DFT results

Q: What does HSE06 give for NaCa2Mg2V3O12 (I41/acd)?
A: The atomic volume is 11.9 A^3/atom.